Calculated properties

PBE gives Cd substituting for Sc (site 1 of 2) in GaSc3O6 (R-3) (1 in 12) a substitutional energy of 8.06 eV.

PBEsol predicts that a C atom occupying a N lattice site (next to 4 Ta and 2 W) in orthorhombic WTaN$_{2}$ (Pmm2) (site fraction 1/16) has a substitutional energy of 0.34 eV.

PBEsol predicts that trigonal Bi$_{2}$GaIn (P3m1) has a density of electronic states g(E) within roughly 0.2 eV on either side of the Fermi level of 0.100 states/eV per atom.

PBE gives the (111) surface of Co (Fm-3m) (22.1 Å film) (remark: doubtful: it includes the strain energy of another functional's geometry) a surface formation energy of 2.11 J/m². Experimentally, Co (Fm-3m) has a mean surface energy of 2.282 J/m² (high temperature, near melting point).

rVV10 predicts that rhombohedral MoSTe (R3m) has a volume per atom of 22.0 Å3/atom.

PET-OMat-S+D3(BJ) (machine-learned potential) gives a neutral H interstitial in Ba4ICl7 (Pm) (24-atom cell, from the pure elements) an E$_{f}$ of 2.21 eV.

PBEsol predicts that orthorhombic MoW$_{2}$Si$_{6}$ (C222) has a cell parameter a of 4.573 Å, a unit-cell edge length b of 7.930 Å, a lattice constant c of 6.590 Å, a D$_{calc}$ of 8.784 g/cm3, an average nearest-neighbor distance ⟨d$_{NN}$⟩ of 2.555 Å and a shortest interatomic distance of 2.548 Å.

HSE06@PBE gives the (11$\bar{2}$0) facet of trigonal ZnBeO$_{2}$ (P3m1) (4.5 Å thin film) a computed E$_{g}$ (direct) of 4.423 eV.

PET-OMat-S (machine-learned potential) gives orthorhombic GaNi$_{2}$As (Pmc2$_{1}$) a heat of formation of -0.32 eV per atom.

PBEsol predicts that a Mg atom occupying a Mn lattice site in cubic Ni$_{6}$PtMn (Fm$\bar{3}$m) (site fraction 1/4) has a cell parameter a of 7.140 Å, an average bond length at the dopant site (12 nearest neighbors) of 2.562 Å and a ΔV$_{atom}$/V$_{atom}$ of 0.595 %.

MACE-MPA-0 (machine-learned potential) gives HfZrCN (Pmn21) a lowest optical phonon frequency at Γ (imaginary shown as negative) of 124.5 cm-1.

LDA predicts that the neutral Cu interstitial in trigonal Mg$_{3}$ICl$_{5}$ (P31m) (supercell of 27 atoms) has a total magnetic moment per cell of 0.998 Bohr magnetons and a largest single-site spin moment (m$_{max}$) of 0.220 Bohr magnetons.

PBEsol predicts that the (010) facet of monoclinic SnGeSi (Cm) (hydrogen-terminated film, 8.4 Å thick) has a computed band gap of 1.20 eV.

HSE06@PBE predicts that the (001) surface of LiAlO2 (P41212) (4.7 Å film) has a computed band gap of 5.08 eV.

HSE03 predicts that a Cd atom occupying a Sb lattice site (site 1 of 2) in a sheet of GST124 (GeSb$_{2}$Te$_{4}$) (site fraction 1/8) (remark: doubtful) has a WF of 5.38 eV.

rigid-ion Morse (force field) predicts that the (100) surface of SnO2 (I4/m) (10.7 Å film) has a surface formation energy of 1.26 J/m².